Computed values

Crystal; Symmetry; Method; Smallest supercell area lattice-matched to diamond(001) within 2% [Å²]; in-plane strain ε at the optimal simple epitaxial match with diamond(001) [%]
Pa2HfSiN2; Pmmn; r²SCAN; 13; 0.5